Within r²SCAN+rVV10, a (100)-oriented SnHgAg2Se4 surface (I-4) (remark: perhaps lowered by a distortion) is found to have a surface energy of 0.43 J/m2.
Within r²SCAN+rVV10, a (101)-oriented GaNaCl4 surface (P212121) is found to have a surface energy of 0.22 J/m2.
a (210)-oriented inverse perovskite SnPr3N surface was studied in DFT (r2SCAN), where its surface energy equals 1.04 J/m2.
a (10-12)-oriented IrB3 surface (P63/mmc) was studied in DFT (r2SCAN), where its surface energy equals 1.79 J/m2.
a (001)-oriented Co3Mn5 surface (Cmmm) was studied in DFT (r2SCAN), where its surface energy equals 2.28 J/m2.
Within DFT (r2SCAN), a (130)-oriented Sn3Zn2Ca3 surface (Cmcm) is found to have a surface energy of 0.64 J/m2.
Within r²SCAN+rVV10, a (001)-oriented Pd5Hf surface (C2/m) is found to have a surface energy of 1.97 J/m2.
Within DFT (r2SCAN), a (001)-oriented CrCuP2Se6 surface (C2) is found to have a surface energy of 0.03 J/m2.